Computed values

r2SCAN on HSE06 geometries predicts that a complex of tin on the gallium site and a hydrogen interstitial defect in zinc blende gallium(III) arsenide (charge +1, spin 1/2, about C3v symmetry, nucleus: As with 4 Ga at 2.45 Å, 6.22 Å from the atom with the most spin, mean of 3 alike) (remark: this charge is never the stable one) has a quadrupole coupling constant e²qQ/h of ⁷⁵As of 7.36 MHz and a net spin within the atom's Voronoi cell of 0.020 electrons.